1. γ-tristrontium tungstate(13-1): DFT-r2SCAN (remark: perhaps lowered by a distortion) surface formation energy 0.98 J m-2
2. monoclinic Ca2 N3 Pa1(131) in #12: DFT-r2SCAN surface formation energy 0.90 J m-2
3. triclinic H5 N8 O2 Re3 W2(10-1) in #1: r2SCAN+rVV10 (remark: may be polar) surface formation energy 2.37 J m-2
4. triclinic Mg5 O15 Sb4(100) in #1: DFT-r2SCAN (remark: may be polar) surface formation energy 1.66 J m-2
5. trigonal Bi1 Cs1 Te2(10-10) in #164: r2SCAN+rVV10 surface formation energy 0.32 J m-2
6. tetragonal Be1 Mg2 Se4 Zn1(102) in #82: DFT-r2SCAN surface formation energy 0.49 J m-2
7. Ag2Te2Se in R-3m, (20-1) surface: r2SCAN+rVV10 surface formation energy 0.38 J m-2
8. orthorhombic F2 S1 Si1(013) in #38: r2SCAN+rVV10 surface formation energy 0.15 J m-2